| formula | space group | method | volume [Å^3/atom] |
|---|---|---|---|
| Sr3Ti3O8 | C2/m | r2SCAN meta-GGA | 12.9 |